Computed values

orthorhombic K₂NaI₂Br (Immm) / DFT (PBEsol) / heat of formation: -1.62 eV/atom
rock-salt SnSe (Fm-3m), -3% uniaxial strain along [111] / DFT (PBEsol) / strain energy per atom: 3.797 meV per atom / uniaxial stress (tension positive): -1.438 GPa
tetragonal Ca₃STe₂ (I4/mmm), on the lattice of Sr3STe2 / r2SCAN meta-GGA / average nearest-neighbour interatomic distance: 3.042 angstrom / mean bond length between the Ca site and its 6 nearest neighbours: 3.261 angstrom
tetragonal MgY₂Sc (P4/mmm) / DFT (PBEsol) (remark: doubtful: it relaxed to a cell whose proportions differ from the given one's by over 8%) / V/N: 27.2 Å3/atom
hexagonal HfAu₂ (P6/mmm), on the lattice of HfCu2 / N12 / density of states within about 0.2 eV of the Fermi energy: 0.432 states/eV per atom / ⟨vF⟩: 6.321 10⁵ m/s
monoclinic ScCuSSe (C2/m) / HSE06 hybrid DFT / calculated band gap: 1.78 eV
tetragonal YTiMoIr₂ (I4̄m2) / HSE06 hybrid DFT (remark: doubtful: it includes the strain energy of another functional's geometry) / heat of formation: -0.68 eV/atom
NbV2Au9 (P-3m1) / DFT (PBEsol) / mass per unit volume: 16.08 g cm⁻³ / average nearest-neighbour interatomic distance: 2.866 angstrom / unit cell dimension a: 5.757 angstrom / lattice parameter c: 7.079 angstrom / V–neighbour distance averaged over the 12 closest atoms: 2.880 angstrom / Nb–neighbour distance averaged over the 12 closest atoms: 2.887 angstrom
monoclinic Ta₄Mo (C2/m) / EAM (force field) / polycrystalline shear modulus in the Voigt-Reuss-Hill approximation: 77.07 GPa / modulus of elasticity (Hill average): 205.7 GPa / Poisson's ratio (Voigt–Reuss–Hill average): 0.335 / polycrystalline P-wave velocity: 4.458 km s⁻¹ / polycrystalline shear wave velocity: 2.223 km s⁻¹ / Debye temperature derived from elastic moduli: 286.2 K
hexagonal VMo₃N₄ (P6̄m2), +3.6% shear strain between [0001] and [1-100] / PET-OMat-S (machine-learned potential) / strain energy per atom: 9.111 meV per atom / shear stress: 8.243 GPa
monoclinic Cs₃KAuI₂Cl (Pm) / DFT (PBEsol) / bulk modulus K: 11 GPa
LiBeP (P4/nmm), -0.75% uniaxial strain along [001] / LDA (VWN) / calculated band gap: 1.05 eV